{"formula": "orthorhombic AgCd2GaS4 (100) on a tetragonal SnO2 (110) substrate", "xc": "r2SCAN+rVV10", "work of separation [J m-2]": 1.08, "smallest cross-interface atomic separation [Å]": 1.92, "interfacial dipole shift [eV]": -0.449}
{"formula": "monoclinic ZrTe3 (001) on a cubic GaAs (110) substrate", "xc": "r2SCAN+rVV10", "remark": "this method failed a lab check: work of separation", "work of separation [J m-2]": 0.407}
{"formula": "cubic SrF2 (111) on a hexagonal MoS2 (0001) substrate", "xc": "r2SCAN+rVV10", "work of separation [J m-2]": 0.270, "smallest cross-interface atomic separation [Å]": 2.92, "interfacial dipole shift [eV]": -0.0652}
{"formula": "cubic Mo (100) on a W (100) (Im-3m) substrate, coincidence cell 4", "xc": "r2SCAN+rVV10", "work of separation [J m-2]": 8.61, "smallest cross-interface atomic separation [Å]": 2.73, "contact potential difference Φ(Mo) − Φ(W) [eV]": -0.339}
{"formula": "Fm-3m MgO(100) on P63mc AlN(10-10)", "xc": "r2SCAN+rVV10", "work of separation [J m-2]": 1.39, "smallest cross-interface atomic separation [Å]": 1.83, "interfacial dipole shift [eV]": -1.55}
{"formula": "TiO2 (101) (I41/amd) on an orthorhombic MoO3 (100) substrate, coincidence cell 2", "xc": "r2SCAN+rVV10", "work of separation [J m-2]": 0.319, "smallest cross-interface atomic separation [Å]": 2.39, "interfacial dipole shift [eV]": 0.635}
{"formula": "P63/mmc WS2(0001) on Fm-3m BaSe(100)", "xc": "r2SCAN+rVV10", "work of separation [J m-2]": 0.352, "smallest cross-interface atomic separation [Å]": 3.41, "interfacial dipole shift [eV]": 0.366}
{"formula": "cubic ZrN (100) on a cubic BaSe (100) substrate", "xc": "r2SCAN+rVV10", "remark": "this method failed a lab check: work of separation", "work of separation [J m-2]": 0.650}
{"formula": "hexagonal Ti (10-10) on a hexagonal GaN (10-10) substrate", "xc": "r2SCAN+rVV10", "remark": "this method failed a lab check: work of separation", "work of separation [J m-2]": 3.33}
{"formula": "cubic Ag (100) on a monoclinic Y2SiO5 (10-1) substrate", "xc": "r2SCAN+rVV10", "remark": "this method failed a lab check: work of separation", "work of separation [J m-2]": 0.690}
{"formula": "tetragonal In (101) on a hexagonal CuAlO2 (10-10) substrate", "xc": "r2SCAN+rVV10", "remark": "this method failed a lab check: work of separation", "work of separation [J m-2]": 0.550}
{"formula": "cubic Al (111) on a hexagonal Nb2AlC (0001) substrate", "xc": "r2SCAN+rVV10", "work of separation [J m-2]": 4.04, "smallest cross-interface atomic separation [Å]": 2.64, "contact potential difference Φ(Al) − Φ(Nb2AlC) [eV]": -0.764}
{"formula": "cubic CaTe (100) on an orthorhombic Si2CN4 (100) substrate", "xc": "r2SCAN+rVV10", "work of separation [J m-2]": 0.905, "smallest cross-interface atomic separation [Å]": 2.32, "interfacial dipole shift [eV]": -1.09}
{"formula": "cubic K (110) on a tetragonal Mo5Si3 (101) substrate", "xc": "r2SCAN+rVV10", "work of separation [J m-2]": 1.13, "smallest cross-interface atomic separation [Å]": 3.14, "contact potential difference Φ(K) − Φ(Mo5Si3) [eV]": -2.12}
{"formula": "cubic MgO (100) on an InSe (0001) (P63/mmc) substrate", "xc": "r2SCAN+rVV10", "work of separation [J m-2]": 0.295, "smallest cross-interface atomic separation [Å]": 3.21, "interfacial dipole shift [eV]": 0.0185}
{"formula": "hexagonal CuScO2 (10-10) on a trigonal HfS2 (0001) substrate", "xc": "r2SCAN+rVV10", "work of separation [J m-2]": 0.331, "smallest cross-interface atomic separation [Å]": 2.92, "interfacial dipole shift [eV]": -0.131}